First-principles data

- alpha-quartz SiO2, B-C pair (B(Si)–C(O)), charge -1, spin 1, about C1 symmetry, nucleus: O with 1 B at 1.47 Å and 1 Si at 1.58 Å, 2.53 Å from the atom with the most spin: PBEsol on HSE06 geometries ¹⁷O A_iso -1.85 MHz, uniaxial hyperfine constant b of the oxygen-17 nucleus (A∥ = a + 2b) -2.37 MHz, nuclear quadrupole coupling constant of ¹⁷O -5.57 MHz, Voronoi atomic spin population ρ 0.032 electrons
- two-atom system of uncharged Hf and Pb in free space, lowest electronic state found, relative to the separated-atom limit: scalar-relativistic Hartree-Fock (remark: not checked against measurements; lacks spin-orbit coupling, which matters here) pair interaction energy at an interatomic distance of 2 Å 6.818 eV, pair interaction energy at an interatomic distance of 2.2 Å 2.723 eV, pair interaction energy at an interatomic distance of 2.4 Å 0.347 eV
- low-density amorphous InGaZnO4 (5.53 g/cm³), O atom (neighbours Ga at 1.90 Å (which has 3 O), Ga at 1.91 Å (4 O), Ga at 1.93 Å (4 O); 2.35 Å from the defect) at an O vacancy (charge +1; the missing O was bonded to 1 In, 1 Ga and 1 Zn; nearest metals Ga at 1.7 Å, Zn at 1.9 Å, In at 2.3 Å, Ga at 2.8 Å and Ga at 3.3 Å): r2SCAN (remark: not checked against measurements; a learned potential made the glass; this form is never the stable one in HSE06) ¹⁷O isotropic hfcc -56.4 MHz, smallest-magnitude principal value of the ¹⁷O hyperfine tensor -44.0 MHz, ¹⁷O hyperfine tensor eigenvalue of second-largest magnitude -44.3 MHz, oxygen-17 principal hyperfine parameter A of largest magnitude -81.0 MHz
- bare AlN(10-10), Si atom (in C2H7Si; bonded to H and 2 C, and to N of the surface) of reacted SiHMe3 (split into C2H7Si (on Al and N) and CH3 (on Al)), coverage 1.08 per nm²: PBEsol ΔSCF on r2SCAN+rVV10 geometries (remark: its lab check passed, but had no case like this; other products may be lower) binding energy Eb of the silicon 2p3/2 level with respect to the vacuum level of the surface without adsorbates (calibrated to one measured line) 106.08 eV
- cubic Ga7Pd3 in Im-3m, r²SCAN geometry: LAK average Fermi velocity 9.94 ×10⁵ m/s
- amorphous In-Zn oxide (In:Zn = 1:3), Zn atom (with a share of the trapped electrons; neighbours O at 1.92 and 1.94 Å; nearest metal Zn at 2.39 Å; 1.74 Å from the defect) at an O vacancy holding one H (charge -1; as H on metal; the missing O was bonded to 1 In and 3 Zn; nearest metals Zn at 1.5 Å, Zn at 1.7 Å, Zn at 1.8 Å, Zn at 2.6 Å and Zn at 2.9 Å): LAK on r2SCAN geometries (remark: such values missed their lab check; a learned potential made the glass; metals trap two of the electrons, and in HSE06 such forms are almost never as stable as charge +1) ⁶⁷Zn quadrupole coupling C_Q (eQV_zz/h) 45.0 MHz, quadrupolar asymmetry 0.26
- hydroxylated α-Al2O3 (0001) facet with bridge-bonded OH at a surface concentration of 15.3/nm², Cl atom (bonded to B; accepting 2 H bonds from O; one of 3 alike) of intact adsorbed BCl3, adsorption density 0.73 nm⁻²: r2SCAN on r2SCAN+rVV10 geometries (remark: a bond of the surface opens) Bader charge on Cl in the ground state -0.71 e, atoms-in-molecules (AIM) charge on Cl with the core vacancy present and its charge counted 0.03 e, Bader electrons gained by the adsorbate upon core-hole creation (overestimates the charge transfer) 0.14, highest minus lowest initial-state Cl 2p3/2 core-level shift (CLS) among like atoms 0.23 eV
- otherwise H-terminated Si(001)-(2×1), reaction AsH3(g) → AsH2* + H* (dissociative adsorption) at the two atoms of one dimer (bare Ge and bare Ge), surface cell area 2.36 nm²: rev-vdW-DF2//r2SCAN+rVV10 (remark: not checked against measurements) binding energy before reaction (negative if bound) -0.65 eV, E(product) − E(separated reactants) -1.72 eV
- the gas-phase ion-pair formation e⁻ + SiFClBr2 → SiClBr2⁺ + F⁻ + e⁻: CCSD(T)//ωB97X-D3(BJ) (remark: not checked against measurements) thermodynamic energy threshold E_thr at 0 K 10.83 eV
- gas-phase dissociation GaMe2 → GaMe + CH3: ωB97M-V//ωB97X-D3(BJ) (remark: not checked against measurements) bond dissociation energy at 0 K 1.37 eV
- missing O atom near the interface of amorphous Al2O3 with amorphous InGaZnO4, 3.9 Å from interface 2 in a-InGaZnO4, coordinated by 3 Ga and 1 Zn: HISS (remark: one site in one model; one charge is only metastable; the glass itself may hold the carrier; not converged with the cell's size; an unsure charge correction; a lower structure may be missing; the same calculation in HSE06 missed its lab check) Et − Ev (+2/+1), a-InGaZnO4 4.46 eV, Et − Ev (+2/0), a-InGaZnO4 3.86 eV
- OH-terminated amorphous HfO2 (6.7 OH nm⁻²), reaction C6H6N* + H2 → aniline + H* at a full inhibitor layer of aniline (bound by aniline + OH* → C6H6N* + H2O; 4.2 per nm²), in-plane cell area 1.19 nm², pressure of the gas 10 Pa: transition-state theory on optB88-vdW//r2SCAN+rVV10 (remark: r2SCAN+rVV10 missed its lab check on layers' densities and losses; one patch of a glass that a learned potential made) base-10 logarithm of the product desorption rate constant in s⁻¹ at 250 °C 12.0